crystal, symmetry, method, mean electron effective mass [m_e]
Na5TbW4O16, I41/a, r2SCAN meta-GGA, 5.10
Ag3B5O9, P212121, r2SCAN meta-GGA, 0.84
Rb3KF6, C2/m, r2SCAN meta-GGA, 13.00
Mn(CO3)2 (manganese(IV) carbonate), P21/c, r2SCAN+U, 3.30
AuICl6, P-1, r2SCAN+rVV10, 1.50
C4H8MnN2O6, C2/c, r2SCAN+U+rVV10, 9.30
cubic lead magnesium tungstate, -, r2SCAN meta-GGA, 1.30
KCuPO4 (potassium copper phosphate), Cmce, r2SCAN meta-GGA, 12.00
B8O, P21/m, r2SCAN meta-GGA, 1.60
graftonite-type iron(II) phosphate, -, r2SCAN+U, 0.67
CaTc2O8, P-3m1, r2SCAN+rVV10, 2.10
Ba2LaFe3O9, P-3m1, r2SCAN+U, 0.31
K2AgIrBr6, R-3, r2SCAN+rVV10, 0.67
DyAg5F8, I-4, r2SCAN meta-GGA, 0.50
Rb4CuAuAs2, C2/m, r2SCAN+rVV10, 0.44
AgZnRuF6, P-31c, r2SCAN meta-GGA, 12.00
Ba2Si2O5(OH)2·H2O, Fdd2, r2SCAN meta-GGA, 0.48
C16H13ClO2S, P-1, r2SCAN+rVV10, 8.50
In2NpBr4Cl2, C2/m, r2SCAN+rVV10, 8.20
C7H7Cl2NO2S, P-1, r2SCAN+rVV10, 5.40
NiTi4O4(PO4)4, P21/c, r2SCAN+U, 21.00
Na2Tl2PdO6, C2/m, r2SCAN meta-GGA, 0.51
K3Pm2YSe6, C2/m, r2SCAN+rVV10, 0.53
NaBa2Nb5O15, P4bm, r2SCAN meta-GGA, 1.40